According to r2SCAN, BaGa5 (space group No. 191) has a theoretical band gap of 0.00 eV. At the r2SCAN+rVV10 level, AlO3Sc (space group No. 221) shows a theoretical band gap of 1.82 eV. At the HSE06 level, alpha-boron (space group No. 166) shows a theoretical band gap of 2.11 eV. Experiment gives B (β-rhombohedral, R-3m) a band gap of 1.5 eV (approximate). At the PBEsol level, O5SiW (space group No. 6) shows a theoretical band gap of 2.67 eV.